{"formula": "Pt2 S3 Se1", "case": "Te_S (site 1 of 3) in a sheet, Te doping level: 8.33%", "xc": "HSEsol", "calculated largest eigenvalue gap in the neighborhood of the Fermi level [eV]": 2.247, "calculated HOMO-LUMO energy gap ΔEHL [eV]": 2.247}
{"formula": "Al3 Ir1 Mo3 Pt1", "sg": "P3", "xc": "DFT (r2SCAN)", "cell volume per atom [Å^3/atom]": 15.1}
{"formula": "Ba1 Se2 Zn1(001)", "sg": "Pnma", "case": "15.2 Å thick", "xc": "DFT (PBEsol)", "surface energy [J/m2]": 0.53}
{"formula": "Au8 Sn1(001)", "sg": "I4/mmm", "case": "6.1 Å thick", "xc": "HSE12", "calculated Eg [eV]": 0.00}
{"formula": "Mg2IrAl3", "sg": "R-3m", "case": "Au substituting for Ir, 1 in 8", "xc": "DFT (r2SCAN)", "substitution energy [eV]": 1.43}
{"formula": "Ta7Ir", "sg": "Pm-3", "case": "neutral Ta vacancy (14-fold site), 32-atom cell", "xc": "hybrid DFT (HSE06)", "DOS near EF (about ±0.4 eV) [states/eV per atom]": 0.651}
{"formula": "Al3 Au2 Hf3 Ir1(101̄0)", "sg": "P6̄2m", "case": "11.6 Å thick", "xc": "DFT (LDA)", "DOS near EF (about ±0.2 eV) [states/eV per atom]": 0.537}
{"formula": "SrHOBr", "sg": "P63mc", "xc": "DFT (PBEsol)", "Debye temperature ΘD from the average sound velocity [K]": 240.6}
{"formula": "Cu1 Mn1 Sr1 Te3(010)", "sg": "P2₁/m", "case": "4.1 Å thick", "xc": "hybrid DFT (HSE06)", "ionisation energy [eV]": 5.46}
{"formula": "Ge1 Nb1 O6 Sc1", "sg": "P4₂nm", "case": "V_O× (site 3 of 3), 36-atom host supercell, chemical potentials taken from the elemental phases", "xc": "r2SCAN+D3(BJ)-ATM", "energy of formation [eV]": 4.97}
{"formula": "Ta11 W1(010)", "sg": "Cmmm", "case": "6.9 Å thick", "xc": "hybrid DFT (HSE06)", "calculated Eg [eV]": 0.00}
{"formula": "C8 Ta7 V1", "sg": "P1̄", "case": "B_C (site 4 of 4), 1-in-16 replacement", "xc": "DFT (r2SCAN)", "substitution energy [eV]": 0.09}
{"formula": "C3 N2 Ti6", "sg": "C2/m", "xc": "DFT (r2SCAN)", "cell volume per atom [Å^3/atom]": 10.8}
{"formula": "1T-VSe₂", "case": "P_Se, 1-in-18 replacement", "xc": "r2SCAN+D3(BJ)", "substitution energy [eV]": 1.19}
{"formula": "I2 Nb1 Se1 Te1", "sg": "C2/m", "case": "nanosheet, 2-layer", "xc": "HSEsol", "conduction band minimum below the vacuum level [eV]": 3.78}
{"formula": "Ga2 S1 Si1(110)", "sg": "I4̄2d", "case": "9.8 Å thick", "xc": "HISS", "remark": "doubtful: it includes the strain energy of another functional's geometry", "surface energy [J/m2]": 0.81}
{"formula": "Al1 Mg6 Zn1", "sg": "P6̄m2", "xc": "DFT (r2SCAN)", "DOS near EF (about ±0.4 eV) [states/eV per atom]": 0.350}
{"formula": "Hf2Pt2AlSb", "sg": "I-42d", "case": "(110) surface, 8.8 Å film", "xc": "r2SCAN+D3(BJ)", "surface energy [J/m2]": 2.22}
{"formula": "Mg2Cd2S3Te", "sg": "P3m1", "case": "Sb substituting for Te, 1 in 4", "xc": "r2SCAN+rVV10", "substitution energy [eV]": 1.43}
{"formula": "Na4 O5 U1(001)", "sg": "I4/m", "case": "6.9 Å thick", "xc": "hybrid DFT (HSE06)", "calculated Eg [eV]": 3.74}
{"formula": "B2 Ta1(110)", "sg": "I4₁/amd", "case": "11.2 Å thick", "expt.": "B2 Ta1 (P6/mmm): work function 4.06 eV (extrapolated to 0 K from linear high-temperature dependence)", "xc": "r2SCAN+D3(BJ)+SOC", "work function Φ [eV]": 4.18}
{"formula": "Co4 Fe2 Mn1 Pd2", "sg": "P3m1", "case": "Ga_Co (next to 9 Co and 3 Pd), Ga doping level: 6.25%", "xc": "DFT (PBEsol)", "remark": "doubtful", "lattice parameter along the a axis [angstrom]": 2.575, "lattice constant c [angstrom]": 18.50, "average distance from the impurity site to the 12 nearest atoms [angstrom]": 2.574, "lattice volume change on a per-atom basis [%]": 1.473}
{"formula": "Al2 As5 Ga1 In2(100)", "sg": "C2", "case": "18.5 Å thick", "xc": "r2SCAN+rVV10", "conduction band minimum below the vacuum level [eV]": 3.60}
{"formula": "Bi1 Br1 S1", "sg": "P2₁/m", "xc": "r2SCAN+D3(BJ)", "lattice parameter along the a axis [angstrom]": 6.087, "b [angstrom]": 4.084, "lattice constant c [angstrom]": 7.348}
{"formula": "Sr4TiCoO8", "sg": "Cmmm", "case": "As substituting for O (next to 1 Co), 1 in 16", "xc": "DFT (PBEsol)", "remark": "doubtful", "substitution energy [eV]": 4.92}
{"formula": "LiTiSi2O6", "sg": "C2/c", "case": "(110) surface, 12.6 Å film", "xc": "HSEsol", "max. atomic spin moment ms [Bohr magnetons]": 0.744}
{"formula": "Al3 Au1 Sc2(101̄0)", "sg": "P6₃/mmc", "case": "9.3 Å thick", "xc": "PET-OMAD-S (machine-learned potential)", "surface energy [J/m2]": 1.38}
{"formula": "Se9 Te3 W4", "sg": "P1", "xc": "r2SCAN+rVV10", "cell volume per atom [Å^3/atom]": 21.9}
{"formula": "Al1 Cu2 Sc1", "sg": "Fm3̄m", "case": "Al_Cu×, 32-atom supercell", "xc": "r2SCAN-L", "DOS near EF (about ±0.4 eV) [states/eV per atom]": 0.320}
{"formula": "Ge1 K1 Te3", "sg": "P1̄", "xc": "r2SCAN+rVV10", "average electron effective mass [mₑ]": 0.57}
{"formula": "spinel HgIn₂S₄", "case": "S_Hg×, 28-atom supercell", "expt.": "undoped HgIn2S4 (spinel, Fd-3m): band gap 2.0 eV", "xc": "hybrid DFT (HSE06)", "calculated largest eigenvalue gap in the neighborhood of the Fermi level [eV]": 0.847, "calculated HOMO-LUMO energy gap ΔEHL [eV]": 0.847}
{"formula": "δ-Pd2Al3", "sg": "P-3m1", "case": "Ge substituting for Al (11-fold site), 1 in 27", "xc": "SevenNet-0 (machine-learned potential)", "substitution energy [eV]": 0.75}